Computed values

Mo2B deposited on Si(100); r2SCAN with HSE06 band edges (remark: this method failed its lab check); barrier height Φ_Bn 0.45 eV; barrier height Φ_Bp 0.67 eV
face-centered cubic Pt(100)/tetragonal In2S3(001) stack; r2SCAN+rVV10 with HSE06 band edges (remark: this method failed a lab check: a barrier's change between two metals on one substrate); barrier height Φ_Bn -0.05 eV; barrier height Φ_Bp 1.98 eV
hexagonal close-packed Os(0001)/cubic SiC2N4(111) stack; r2SCAN+rVV10 with HSE06 band edges (remark: this method failed a lab check: a barrier's change between two metals on one substrate); barrier height Φ_Bn 2.77 eV; barrier height Φ_Bp 2.80 eV
orthorhombic TiSi(210)/rhombohedral B(01-12) stack; r2SCAN+rVV10 with HSE06 band edges (remark: this method failed a lab check: a barrier's change between two metals on one substrate); barrier height Φ_Bn 1.31 eV; barrier height Φ_Bp 0.74 eV
YPb2 deposited on AlN(000-1); r2SCAN with HSE06 band edges (remark: this method failed its lab check); barrier height Φ_Bn 2.52 eV; barrier height Φ_Bp 3.09 eV
Fm-3m ErSb(100) on P63/m Ba4Ta2O9(0001); r2SCAN+rVV10 with HSE06 band edges (remark: this method failed a lab check: a barrier's change between two metals on one substrate; 4f levels left out); barrier height Φ_Bn 4.74 eV; barrier height Φ_Bp 0.86 eV
amorphous Al0.6Si0.4O1.7/SiGe insulator-semiconductor interface; r2SCAN with hybrid band edges (remark: a learned potential made the glass; this method failed its lab check); conduction band offset (Al0.6Si0.4O1.7 minus SiGe) 3.029 eV; valence band offset (barrier for holes from SiGe into Al0.6Si0.4O1.7) 4.23 eV
amorphous Sc0.9Al0.1O1.5 on GaN; r2SCAN with hybrid band edges (remark: a learned potential made the glass; this method failed a lab check: barrier for electrons); conduction band offset (Sc0.9Al0.1O1.5 minus GaN) 1.867 eV
VPd3 deposited on AlP(110); r2SCAN with HSE06 band edges (remark: this method failed its lab check); barrier height Φ_Bn 0.85 eV; barrier height Φ_Bp 1.41 eV
tetragonal Mo5Si3(110)/cubic HfO2(110) stack; r2SCAN+rVV10 with HSE06 band edges (remark: this method failed a lab check: a barrier's change between two metals on one substrate); barrier height Φ_Bn 1.79 eV; barrier height Φ_Bp 3.64 eV
TaS2 deposited on 6H-SiC(0001); r2SCAN with HSE06 band edges (remark: this method failed its lab check); barrier height Φ_Bn -0.15 eV; barrier height Φ_Bp 3.06 eV
HfIr3 deposited on GaN(000-1); r2SCAN with HSE06 band edges (remark: this method failed its lab check); barrier height Φ_Bn 0.91 eV; barrier height Φ_Bp 2.24 eV